Simulation summary

At the r2SCAN meta-GGA level, lanthanum iridium gold carbide (La2IrAuC) in #123 shows an elastic modulus c11 of 170 GPa, an elastic modulus c12 of 53.4 GPa, an elastic modulus c13 of 49.9 GPa, an elastic modulus c33 of 383 GPa, an elastic modulus c44 of 21.3 GPa and an elastic modulus c66 of 31.6 GPa.
At the r²SCAN+rVV10 level, C16H14OS in #7 shows an elastic modulus c11 of 16.9 GPa, an elastic modulus c12 of 8.4 GPa, an elastic modulus c13 of 10.1 GPa, an elastic modulus c22 of 15.7 GPa, an elastic modulus c23 of 10.0 GPa and an elastic modulus c33 of 15.2 GPa.
According to r2SCAN meta-GGA, TmCuB5O10 in #72 has an elastic modulus c11 of 124 GPa, an elastic modulus c12 of 67.0 GPa, an elastic modulus c13 of 50.0 GPa, an elastic modulus c22 of 325 GPa, an elastic modulus c23 of 189 GPa and an elastic modulus c33 of 478 GPa.
According to r²SCAN+rVV10, LaSnBi2 intermetallic in #123 has an elastic modulus c11 of 67.1 GPa, an elastic modulus c12 of 52.5 GPa, an elastic modulus c13 of 54.7 GPa, an elastic modulus c33 of 65.6 GPa, an elastic modulus c44 of 29.3 GPa and an elastic modulus c66 of 17.7 GPa.
According to r²SCAN+rVV10, C6H10N8O12Sr in #15 has an elastic modulus c11 of 74.9 GPa, an elastic modulus c12 of 18.1 GPa, an elastic modulus c13 of 31.8 GPa, an elastic modulus c22 of 33.6 GPa, an elastic modulus c23 of 12.6 GPa and an elastic modulus c33 of 64.9 GPa.
At the r²SCAN+rVV10 level, sodium tetrafluoroantimonate(III) in #14 shows an elastic modulus c46 of -1.5 GPa.
According to r2SCAN meta-GGA, magnesium bismuth sulfide (Mg2BiS) in #166 has an elastic modulus c11 of 79.6 GPa, an elastic modulus c12 of 66.1 GPa, an elastic modulus c13 of 27.5 GPa, an elastic modulus c33 of 124 GPa, an elastic modulus c44 of 36.3 GPa and an elastic modulus c14 of 7.1 GPa.
At the r²SCAN+rVV10 level, Ba2RhBi6 intermetallic in #164 shows an elastic modulus c11 of 58.8 GPa, an elastic modulus c12 of 33.7 GPa, an elastic modulus c13 of 41.6 GPa, an elastic modulus c33 of 75.5 GPa, an elastic modulus c44 of 11.6 GPa and an elastic modulus c14 of 3.3 GPa.
At the r2SCAN meta-GGA level, Ti5MoIr6 intermetallic in #71 shows an elastic modulus c44 of 125 GPa, an elastic modulus c55 of 161 GPa and an elastic modulus c66 of 109 GPa.
According to r2SCAN meta-GGA, Nb2CrPt9 intermetallic in #123 has an elastic modulus c11 of 351 GPa, an elastic modulus c12 of 202 GPa, an elastic modulus c13 of 198 GPa, an elastic modulus c33 of 343 GPa, an elastic modulus c44 of 130 GPa and an elastic modulus c66 of 135 GPa.
According to r2SCAN meta-GGA, Ti2Ni2GaBi in I-42d has an elastic modulus c11 of 228 GPa, an elastic modulus c12 of 85.3 GPa, an elastic modulus c13 of 81.9 GPa, an elastic modulus c33 of 224 GPa, an elastic modulus c44 of 71.8 GPa and an elastic modulus c66 of 72.7 GPa.
At the r2SCAN meta-GGA level, Ta4GaSiC2 in #187 shows an elastic modulus c11 of 316 GPa, an elastic modulus c12 of 133 GPa, an elastic modulus c13 of 191 GPa, an elastic modulus c33 of 326 GPa and an elastic modulus c44 of 184 GPa.
According to r2SCAN meta-GGA, MnNiP in P-62m has an elastic modulus c11 of 263 GPa, an elastic modulus c12 of 89.0 GPa, an elastic modulus c13 of 86.3 GPa, an elastic modulus c33 of 228 GPa and an elastic modulus c44 of 87.6 GPa.
According to r2SCAN meta-GGA, gadolinium gold aluminum germanide (GdAuAl4Ge2) in #166 has an elastic modulus c11 of 172 GPa, an elastic modulus c12 of 63.6 GPa, an elastic modulus c13 of 46.8 GPa, an elastic modulus c33 of 160 GPa, an elastic modulus c44 of 52.1 GPa and an elastic modulus c14 of 11.8 GPa.
According to r2SCAN meta-GGA, strontium scandium sulfide (SrSc4S6) in #63 has an elastic modulus c11 of 156 GPa, an elastic modulus c12 of 56.4 GPa, an elastic modulus c13 of 41.6 GPa, an elastic modulus c22 of 129 GPa, an elastic modulus c23 of 53.1 GPa and an elastic modulus c33 of 129 GPa.
At the r2SCAN meta-GGA level, Cu3Zn2 intermetallic in #12 shows an elastic modulus c44 of 81.6 GPa, an elastic modulus c55 of 40.7 GPa, an elastic modulus c66 of 89.7 GPa, an elastic modulus c15 of 35.2 GPa, an elastic modulus c25 of -8.8 GPa and an elastic modulus c35 of -25.4 GPa.